ordered Ga₂Te₂.₅S₀.₅ [Cm] was studied in PBEsol (remark: doubtful), where its average high-frequency dielectric constant equals 8.298 and its directionally averaged long-wavelength refractive index equals 2.881.